amorphous ternary oxide containing indium and zinc in a mole ratio of 1 to 2, Zn atom (neighbours O at 1.94, 2.04 and 2.05 Å; H at 1.61 Å; nearest metal Zn at 3.05 Å; 1.61 Å from the defect) at two interstitial H from a split H2 (charge 0; as one H on metal and a hydroxyl; the metals nearest to either H are Zn at 1.6 Å, Zn at 2.4 Å, Zn at 2.4 Å, Zn at 2.5 Å and In at 2.6 Å) | r²SCAN (remark: such values missed their lab check; a learned potential made the glass) | quadrupole coupling C_Q of ⁶⁷Zn -17.7 MHz | field-gradient asymmetry η 0.66
amorphous ternary oxide containing indium and zinc in a mole ratio of 1 to 1, Zn atom (bonded to 4 O; 3.07 Å from the defect) at an O vacancy holding one H (charge +1; as H on metal; the missing O was bonded to 1 In and 3 Zn; nearest metals Zn at 2.0 Å, In at 2.2 Å, Zn at 2.3 Å, In at 3.0 Å and Zn at 3.1 Å) | LAK on r2SCAN geometries (remark: such values missed their lab check; a learned potential made the glass; includes a lasting rearrangement of the glass) | quadrupole coupling C_Q of ⁶⁷Zn -20.8 MHz
amorphous InGaZnO_x (In/Ga/Zn molar ratio 2/1/3), Zn atom (neighbours O at 1.93, 2.02 and 2.05 Å; H at 1.59 Å; nearest metal In at 2.82 Å; 1.59 Å from the defect) at an O vacancy holding two H (charge 0; as two H on metals; the missing O was bonded to 1 Ga and 3 Zn; nearest metals Zn at 1.9 Å, Zn at 2.0 Å, Zn at 2.5 Å, Ga at 3.2 Å and Zn at 3.3 Å) | r²SCAN (remark: such values missed their lab check; a learned potential made the glass) | quadrupole coupling C_Q of ⁶⁷Zn -27.3 MHz | field-gradient asymmetry η 0.17
amorphous In-Zn oxide (In:Zn = 1:3), Zn atom (bonded to 5 O; 3.57 Å from the defect) at an O vacancy (charge +2; the missing O was bonded to 1 In and 3 Zn; nearest metals Zn at 2.4 Å, In at 2.4 Å, Zn at 2.5 Å, Zn at 2.7 Å and Zn at 2.9 Å) | LAK on r2SCAN geometries (remark: such values missed their lab check; a learned potential made the glass; the sign means little, as η is near 1) | quadrupole coupling C_Q of ⁶⁷Zn 18.7 MHz
amorphous ternary oxide containing gallium and zinc in a mole ratio of 1 to 5, Zn atom (bonded to 4 O at 1.94 to 2.04 Å) (the higher in coupling of 2 such), pristine structure from quench run 6 | LAK on r2SCAN geometries (remark: such values missed their lab check; a learned potential made the glass) | quadrupole coupling C_Q of ⁶⁷Zn 16.5 MHz
a-InGaZnO₄ at a low density of 5.53 g/cm³, Zn atom (neighbours O at 1.94, 1.97, 1.99 and 2.10 Å; nearest metal Zn at 2.93 Å; 3.66 Å from the defect) at interstitial H (charge +1; as a hydroxyl; nearest metals Ga at 2.3 Å, Zn at 2.3 Å, Zn at 2.7 Å, Ga at 2.8 Å and In at 3.0 Å) | HSE06 on r2SCAN geometries (remark: such values missed their lab check; a learned potential made the glass; the sign means little, as η is near 1) | quadrupole coupling C_Q of ⁶⁷Zn 21.6 MHz | field-gradient asymmetry η 0.97
amorphous InGaZnO_x (In/Ga/Zn molar ratio 1/3/6), Zn atom (bonded to 4 O; 3.40 Å from the defect) at interstitial H (charge +1; as a hydroxyl; nearest metals Zn at 2.3 Å, Ga at 2.5 Å, Ga at 2.6 Å, Zn at 2.7 Å and Ga at 3.1 Å) | LAK on r2SCAN geometries (remark: such values missed their lab check; a learned potential made the glass) | quadrupole coupling C_Q of ⁶⁷Zn 19.2 MHz
amorphous InGaZnO_x (In/Ga/Zn molar ratio 2/1/2), Zn atom (bonded to 5 O at 2.01 to 2.40 Å), pristine structure from quench run 5 | r2SCAN with semicore states (remark: such values missed their lab check; a learned potential made the glass) | quadrupole coupling C_Q of ⁶⁷Zn 18.0 MHz
amorphous In-Ga-Zn oxide (In:Ga:Zn = 4:1:1), Zn atom (bonded to 4 O; 3.00 Å from the defect) at an O vacancy (charge +2; the missing O was bonded to 2 In and 1 Ga; nearest metals In at 2.3 Å, Ga at 2.6 Å, In at 2.8 Å, Zn at 3.0 Å and In at 3.8 Å) | HSE06 on r2SCAN geometries (remark: such values missed their lab check; a learned potential made the glass) | quadrupole coupling C_Q of ⁶⁷Zn -29.0 MHz
amorphous ternary oxide containing gallium and zinc in a mole ratio of 2 to 1, Zn atom (bonded to 4 O; 3.64 Å from the defect) at interstitial H (charge -1; as H on metal; nearest metals Ga at 1.5 Å, Ga at 2.6 Å, Ga at 2.8 Å, Ga at 3.1 Å and Zn at 3.1 Å) | HSE06 on r2SCAN geometries (remark: such values missed their lab check; a learned potential made the glass; usually not the lowest form at this charge; includes a lasting rearrangement of the glass) | quadrupole coupling C_Q of ⁶⁷Zn 11.9 MHz
amorphous ternary oxide containing gallium and zinc in a mole ratio of 1 to 2, Zn atom (bonded to 4 O; to 5 O without the defect; 3.87 Å from the defect) at interstitial H (charge -1; as a hydroxyl; nearest metals Zn at 2.3 Å, Zn at 2.4 Å, Zn at 2.6 Å, Zn at 2.7 Å and Ga at 3.0 Å) | LAK on r2SCAN geometries (remark: such values missed their lab check; a learned potential made the glass; metals trap two of the electrons, and in HSE06 such forms are almost never as stable as charge +1; includes a lasting rearrangement of the glass) | quadrupole coupling C_Q of ⁶⁷Zn 33.1 MHz
amorphous ternary oxide containing gallium and zinc in a mole ratio of 1 to 1, Zn atom (bonded to 4 O at 1.91 to 2.06 Å), pristine structure from quench run 5 | LAK on r2SCAN geometries (remark: such values missed their lab check; a learned potential made the glass; the sign means little, as η is near 1) | quadrupole coupling C_Q of ⁶⁷Zn 14.9 MHz
amorphous ternary oxide containing indium and zinc in a mole ratio of 1 to 5, Zn atom (bonded to 4 O; 2.85 Å from the defect) at interstitial H (charge -1; as H on metal; nearest metals Zn at 1.7 Å, In at 1.9 Å, In at 2.8 Å, Zn at 2.8 Å and Zn at 2.9 Å) | HSE06 on r2SCAN geometries (remark: such values missed their lab check; a learned potential made the glass; usually not the lowest form at this charge) | quadrupole coupling C_Q of ⁶⁷Zn -20.6 MHz
amorphous InGaZnO_x (In/Ga/Zn molar ratio 10/1/1), Zn atom (bonded to 5 O; 2.63 Å from the defect) at an O vacancy holding one H (charge -1; as H on metal; the missing O was bonded to 4 In; nearest metals In at 2.0 Å, In at 2.4 Å, Zn at 2.6 Å, In at 2.8 Å and In at 2.8 Å) | LAK on r2SCAN geometries (remark: such values missed their lab check; a learned potential made the glass; it may ionize in a larger cell; metals trap two of the electrons, and in HSE06 such forms are almost never as stable as charge +1; includes a lasting rearrangement of the glass) | quadrupole coupling C_Q of ⁶⁷Zn 16.4 MHz
amorphous InGaZnO_x (In/Ga/Zn molar ratio 5/1/3), Zn atom (bonded to 4 O at 1.96 to 2.00 Å), pristine structure from quench run 6 | LAK on r2SCAN geometries (remark: such values missed their lab check; a learned potential made the glass) | quadrupole coupling C_Q of ⁶⁷Zn 31.6 MHz
amorphous ternary oxide containing indium and zinc in a mole ratio of 2 to 1, Zn atom (bonded to 4 O; 3.96 Å from the defect) at an O vacancy (charge +2; the missing O was bonded to 3 In; nearest metals In at 2.0 Å, In at 2.5 Å, In at 3.4 Å, In at 3.5 Å and In at 3.7 Å) | LAK on r2SCAN geometries (remark: such values missed their lab check; a learned potential made the glass) | quadrupole coupling C_Q of ⁶⁷Zn 21.7 MHz
amorphous InGaZnO_x (In/Ga/Zn molar ratio 1/4/1), Zn atom (bonded to 4 O; 3.99 Å from the defect) at an O vacancy holding one H (charge +1; as H on metal; the missing O was bonded to 1 In and 2 Ga; nearest metals Ga at 2.0 Å, In at 2.1 Å, Ga at 2.2 Å, Ga at 3.1 Å and In at 3.6 Å) | LAK on r2SCAN geometries (remark: such values missed their lab check; a learned potential made the glass) | quadrupole coupling C_Q of ⁶⁷Zn 18.4 MHz
amorphous InGaZnO_x (In/Ga/Zn molar ratio 1/1/4), Zn atom (bonded to 4 O; 2.81 Å from the defect) at an O vacancy holding one H (charge +1; as H on metal; the missing O was bonded to 1 Ga and 2 Zn; nearest metals Ga at 1.8 Å, Zn at 2.1 Å, Zn at 2.8 Å, Zn at 3.2 Å and Zn at 3.3 Å) | HSE06 on r2SCAN geometries (remark: such values missed their lab check; a learned potential made the glass) | quadrupole coupling C_Q of ⁶⁷Zn -33.5 MHz
amorphous InGaZnO_x (In/Ga/Zn molar ratio 3/1/1), Zn atom (bonded to 4 O and 1 H; to 5 O without the defect; 1.79 Å from the defect) at an O vacancy holding one H (charge +1; as H on metal; the missing O was bonded to 2 In and 2 Zn; nearest metals Zn at 1.7 Å, Zn at 1.8 Å, In at 2.5 Å, In at 2.7 Å and Zn at 3.6 Å) | r²SCAN (remark: such values missed their lab check; a learned potential made the glass) | quadrupole coupling C_Q of ⁶⁷Zn 18.4 MHz | field-gradient asymmetry η 0.33
amorphous In-Ga-Zn oxide (In:Ga:Zn = 3:2:1), Zn atom (bonded to 4 O and 1 H; to 5 O without the defect; 2.11 Å from the defect) at an O vacancy holding one H (charge -1; as H on metal; the missing O was bonded to 2 In, 1 Ga and 1 Zn; nearest metals Ga at 1.9 Å, Zn at 2.1 Å, In at 2.2 Å, In at 2.4 Å and In at 3.6 Å) | LAK on r2SCAN geometries (remark: such values missed their lab check; a learned potential made the glass; it may ionize in a larger cell; metals trap two of the electrons, and in HSE06 such forms are almost never as stable as charge +1) | quadrupole coupling C_Q of ⁶⁷Zn 19.1 MHz
amorphous InGaZnO_x (In/Ga/Zn molar ratio 1/1/2), Zn atom (bonded to 4 O; 3.96 Å from the defect) at an O vacancy (charge 0; the missing O was bonded to 1 Ga and 3 Zn; nearest metals Ga at 1.4 Å, Zn at 1.7 Å, Zn at 1.7 Å, Zn at 2.3 Å and Zn at 3.3 Å) | HSE06 on r2SCAN geometries (remark: such values missed their lab check; a learned potential made the glass) | quadrupole coupling C_Q of ⁶⁷Zn -21.9 MHz
amorphous InGaZnO_x (In/Ga/Zn molar ratio 5/1/6), Zn atom (bonded to 4 O; 3.10 Å from the defect) at an O vacancy holding one H (charge -1; as H on metal; the missing O was bonded to 1 In and 2 Zn; nearest metals Zn at 1.9 Å, Zn at 2.0 Å, In at 2.4 Å, In at 2.7 Å and Zn at 2.8 Å) | LAK on r2SCAN geometries (remark: such values missed their lab check; a learned potential made the glass; metals trap two of the electrons, and in HSE06 such forms are almost never as stable as charge +1) | quadrupole coupling C_Q of ⁶⁷Zn 32.1 MHz